Crystal; Space group; System; Theory; Ionization energy [eV]
BaZnF4; Cmc2_1; (110) surface, thickness t = 12.1 Å; PBE0@PBE; 8.5
Ga3AlAs4; Cm; (010) surface, thickness t = 8.2 Å; DFT-PBE; 5.1
ScInN2; C2/m; (010) surface, thickness t = 6.5 Å; DFT-PBE; 4.3
TiSiC2; P3m1; (11-20) surface, thickness t = 4.9 Å; RPBE; 4.1